First-principles data

GaCu3La3 (space group Cmcm) / DFT-r2SCAN / electron occupation of the 4s subshell per gallium atom: 1.2 / gallium 4s band centre (filled states only, Fermi level at zero): -6.32 eV / electron occupation of the 4p subshell per gallium atom: 2.5 / gallium 4p band centre (filled states only, Fermi level at zero): -1.87 eV
LaNiRhGe2 (space group P4/nmm) / DFT-r2SCAN / electron occupation of the 4d subshell per rhodium atom: 8.3 / rhodium 4d band centre (filled states only, Fermi level at zero): -2.84 eV / electron occupation of the 4s subshell per germanium atom: 1.4 / germanium 4s band centre (filled states only, Fermi level at zero): -8.97 eV / electron occupation of the 4p subshell per germanium atom: 2.8 / germanium 4p band centre (filled states only, Fermi level at zero): -3.34 eV
Zn3Ag2La (space group Cmcm) / DFT-r2SCAN / electron occupation of the 5d subshell per lanthanum atom: 2.6 / lanthanum 5d band centre (filled states only, Fermi level at zero): -1.97 eV / electron occupation of the 4f subshell per lanthanum atom: 0.2 / lanthanum 4f band centre (filled states only, Fermi level at zero): -1.31 eV / electron occupation of the 4d subshell per silver atom: 9.8 / silver 4d band centre (filled states only, Fermi level at zero): -5.21 eV
Hf3MgN (space group Cmcm) / DFT-r2SCAN / electron occupation of the 5d subshell per hafnium atom: 3.0 / hafnium 5d band centre (filled states only, Fermi level at zero): -1.92 eV / electron occupation of the 2p subshell per nitrogen atom: 4.1 / nitrogen 2p band centre (filled states only, Fermi level at zero): -5.40 eV
U3PdNa4N8 (space group C2/m) / DFT-r2SCAN / electron occupation of the 4d subshell per palladium atom: 8.8 / occupied Pd 4d band center relative to the valence band maximum: -2.31 eV / electron occupation of the 6d subshell per uranium atom: 2.0 / occupied U 6d band center relative to the valence band maximum: -3.54 eV / electron occupation of the 5f subshell per uranium atom: 2.6 / occupied U 5f band center relative to the valence band maximum: -2.00 eV
CoPd6Ag (space group P4/mmm) / DFT-r2SCAN / electron occupation of the 3d subshell per cobalt atom: 7.5 / cobalt 3d band centre (filled states only, Fermi level at zero): -2.81 eV / electron occupation of the 4d subshell per palladium atom: 9.3 / palladium 4d band centre (filled states only, Fermi level at zero): -2.54 eV / electron occupation of the 4d subshell per silver atom: 9.8 / silver 4d band centre (filled states only, Fermi level at zero): -4.32 eV
Ga9Rh2Ca (space group P6/mmm) / DFT-r2SCAN / electron occupation of the 4d subshell per rhodium atom: 8.3 / rhodium 4d band centre (filled states only, Fermi level at zero): -3.79 eV / electron occupation of the 4s subshell per gallium atom: 1.1 / gallium 4s band centre (filled states only, Fermi level at zero): -6.83 eV / electron occupation of the 4p subshell per gallium atom: 2.1 / gallium 4p band centre (filled states only, Fermi level at zero): -4.03 eV
C17H18O3 (space group P-1) / r2SCAN+rVV10 / electron occupation of the 2p subshell per carbon atom: 2.8 / occupied C 2p band center relative to the valence band maximum: -5.23 eV / electron occupation of the 1s subshell per hydrogen atom: 0.7 / occupied H 1s band center relative to the valence band maximum: -5.81 eV / electron occupation of the 2p subshell per oxygen atom: 4.4 / occupied O 2p band center relative to the valence band maximum: -4.73 eV